First-principles data

r2SCAN meta-GGA gives Sr8Ni4O15 in Pmmm (element: H) an average binding energy of interstitial H of 1.30 eV, a ΔV/V_0 on H insertion of 2.1 % and a number of H atoms inserted per formula unit of 1.
r2SCAN meta-GGA predicts that orthorhombic U2Co2Al in Immm, #71 (element: H) has an average binding energy of interstitial H of 0.48 eV, a ΔV/V_0 on H insertion of 14.2 %, a number of H atoms inserted per formula unit of 4, an energy of the H-filled structure relative to competing phases of 123 meV per atom and an average volume change per H atom added of 3.0 Å³.